Computed values

Crystal; Space group; Case; Theory; Remark; Initial-state Ti 2p BE shift vs. pristine bulk (one atom, 3.7 Å from defect center) [eV]; Initial-state Ti 2p BE shift vs. pristine bulk (one atom, 4.0 Å from defect center) [eV]
rutile TiO2; P42/mnm; vacancy of Ti next to interstitial H, charge -3; r2SCAN; such values missed their lab check, which had only other elements; -0.28; -0.34